ωB97M-V/SMD//B3LYP-D4 with no outer waters gives aqueous [Sn(C6H4O2)2]²⁻ (distorted seesaw, singlet, ligand bound by 4 phenolic O; ligand, in any protonation state: catecholate) a lowest Wiberg bond order from Sn to the ligand's phenolic O of 0.37 and a highest Wiberg bond order from Sn to the ligand's phenolic O of 0.47.